First-principles data

In experiments on LuB2C2 (phase not stated), the band gap is 0 eV (a metal, no gap). When tetragonal LuB2C2 (space group P4/mbm) is calculated with optB88-vdW, the calculated energy gap is 0.00 eV.
When tetragonal HfFeRhIn (space group P4/nmm) is calculated with r2SCAN meta-GGA, the calculated energy gap is 0.00 eV.
We ran r2SCAN+D3(BJ) on CBr2OS (space group P21/c) (on the lattice of CCl2OS) and found that its calculated energy gap is 2.74 eV.
When titanite-type CaGe2O5 (space group C2/c) (at 4 GPa) is calculated with HSE06 hybrid DFT, the calculated energy gap is 4.85 eV.
We ran DFT-LDA on tetragonal MgLi2SiTe4 (space group I-42m) and found that its calculated energy gap is 1.37 eV.
We ran revM06 on cubic ReSTe (space group F-43m) (+1% biaxial strain parallel to (111)) and found that its calculated energy gap is 1.72 eV.
When MgHg3Se2Te2 (space group Cmm2) is calculated with r2SCANh, the calculated energy gap is 0.68 eV.
When In2Al2NAs3 (space group Amm2) is calculated with HSE06 hybrid DFT, the calculated energy gap is 0.00 eV.
We ran HSE06 hybrid DFT on RuCuF6 (space group P-31c) (on the lattice of RuAgF6) and found that its calculated energy gap is 0.50 eV.
When monoclinic Ca5Mg (space group C2/m) is calculated with HSEsol (remark: doubtful: it relaxed to a cell whose proportions differ from the given one's by over 8%), the calculated energy gap is 0.00 eV.
When tetragonal VNb5Sn2 (space group P-4m2) (+1.6% biaxial strain parallel to (100)) is calculated with HSE06 hybrid DFT, the calculated energy gap is 0.00 eV.
We ran B1WC on orthorhombic SO2 (space group Aea2) and found that its calculated energy gap is 4.41 eV.